DFT results

compound  symmetry  system  theory  result
Zr4BN2  C2/m  spin-orbit: if heavy  r2SCAN  r2SCAN resistivity of a square wire of width 8 nm at 300 K, including any spin-orbit correction 46.6 μΩ cm
Y2B3C2  Cmmm  -  r2SCAN  r2SCAN resistivity of a square wire of width 8 nm at 300 K, including any spin-orbit correction 27.3 μΩ cm; r2SCAN Drude scattering time τ of electrons at 300 K, including any SOC correction 10.0 fs; ρph(77 K) from Ziman's formula (r2SCAN, with any SOC correction) 1.36 μΩ cm; Drude plasma frequency from r2SCAN, SOC-corrected where applicable 4.74 eV; (1/ρ)(dρ/dT) of the phonon-limited resistivity at 300 K in r2SCAN with any SOC correction 0.477 % per K; ratio of the largest to the smallest principal resistivity 1.93
Nb3BeC  Cmcm  -  r2SCAN  r2SCAN resistivity of a square wire of width 8 nm at 300 K, including any spin-orbit correction 21.5 μΩ cm; r2SCAN Drude scattering time τ of electrons at 300 K, including any SOC correction 11.5 fs; ρph(77 K) from Ziman's formula (r2SCAN, with any SOC correction) 3.36 μΩ cm; Drude plasma frequency from r2SCAN, SOC-corrected where applicable 3.87 eV; (1/ρ)(dρ/dT) of the phonon-limited resistivity at 300 K in r2SCAN with any SOC correction 0.402 % per K; ρ_max/ρ_min over directions (r2SCAN, SOC-corrected where applicable) 3.25
CuAl2-type Zr2Ni  -  -  r2SCAN  r2SCAN resistivity of a square wire of width 8 nm at 300 K, including any spin-orbit correction 92.7 μΩ cm; r2SCAN Drude scattering time τ of electrons at 300 K, including any SOC correction 6.0 fs; ρph(77 K) from Ziman's formula (r2SCAN, with any SOC correction) 15.70 μΩ cm; Drude plasma frequency from r2SCAN, SOC-corrected where applicable 3.07 eV; (1/ρ)(dρ/dT) of the phonon-limited resistivity at 300 K in r2SCAN with any SOC correction 0.352 % per K; ρ_max/ρ_min over directions (r2SCAN, SOC-corrected where applicable) 1.39